1. orthorhombic SrAuP (space group Pmmm, no. 47), neutral antisite Au on the P sublattice (AuP), 24-atom cell: r²SCAN density of states N(E) averaged over approximately EF ± 0.4 eV 0.248 states/eV per atom